Simulation summary

amorphous InGaZnO4 of low density (5.53 g/cm³), O atom (neighbours Ga at 1.85 Å (which has 4 O), Zn at 2.03 Å (3 O), In at 2.07 Å (5 O); 3.57 Å from the defect) at an O vacancy holding one H (charge +1; as H on metal; the missing O was bonded to 3 In and 1 Zn; nearest metals In at 1.8 Å, In at 2.5 Å, In at 2.8 Å, In at 2.9 Å and Zn at 3.0 Å) by HSE06 on r²SCAN geometries (remark: such values missed their lab check; a learned potential made the glass) => C_Q (e²qQ/h) of ¹⁷O 5.92 MHz, EFG tensor asymmetry 0.35